First-principles data

r2SCAN+SOC run on Li2RaSiSe4 in I-42m finished: calculated band gap = 2.50 eV
HISS+SOC run on RbHgInF₆ in P312, #149 finished: calculated band gap = 5.83 eV
r2SCANh run on ordered Sr₀.₅Ca₀.₅S in P4/mmm, #123 finished: calculated band gap = 3.46 eV
HSE06 run on PbCd2ZnSe4 in Pm, +2.4% biaxial strain in the (001) plane finished: calculated band gap = 1.00 eV
GW (G0W0 from r2SCAN) run on ordered In₀.₅Ga₀.₅AlO₃ in R3m, #160 finished: calculated band gap = 4.60 eV
HSE12 run on TaMoZn₄ in F4̄3m, #216 finished: calculated band gap = 0.00 eV
M05 run on CsTlO2 in R-3m, -2.25% biaxial strain in the (0001) plane finished: calculated band gap = 3.57 eV
HSE06 run on Zn6TiO8 in Fm-3m finished: calculated band gap = 3.30 eV
N12 run on Zr₂NiS₄ in Cm, #8 (remark: doubtful: the gap is so narrow that the bands may be crossed or inverted) finished: calculated band gap = 0.02 eV
HSE06 run on MgZn4SeTe4 in R3m, at 2 GPa finished: calculated band gap = 1.79 eV
GW (G0W0 from HSE06) run on FeSi₂ in P4₂/mnm, #136, at the lattice parameters of FeGe₂ finished: calculated band gap = 1.33 eV [experiment: unstrained FeSi2 (β, Cmce): band gap = 0.85 eV (direct)]
PBEsol+SOC run on Y5LiS8 in I-4 finished: calculated band gap = 1.89 eV